First-principles data

At the DFT-HSE06 level, a 2D slab of cadmium chloride (CdCl₂) (space group R3̄m, no. 166) (3-layer) shows an E_vac − E_CBM of 4.03 eV. According to RPBE, the (110) surface of NiRu (space group P4/mmm) (5.4 Å film) has a vacuum work function of 4.45 eV. At the PBEsol+D3 level, the point defect In(Cd) in zinc-blende cadmium oxide (substitution level 1/16) (remark: doubtful: it includes the strain energy of another functional's geometry) shows a substitution energy E_sub of -1.66 eV. At the DFT-r2SCAN level, LiFeO2 (space group R-3m) (remark: doubtful: the gap is so narrow that the bands may be crossed or inverted) shows a calculated band gap Eg of 0.13 eV.